Computed values

Calculations on Ti (P6/mmm) (-0.5% biaxial strain in the (0001) plane) with r²SCAN yield a basal-plane ρλ of 15.85 10⁻¹⁶ Ω m², a c-axis resistivity–mean free path product of 18.37 10⁻¹⁶ Ω m², an elastic strain energy of 0.954 meV/atom and an avg. in-plane stress (+ = tension) of -1.413 GPa.